Calculations on B13Ge2 [R-3m] with RPBE yield a ΔH<sub>f</sub> of 0.33 eV/atom.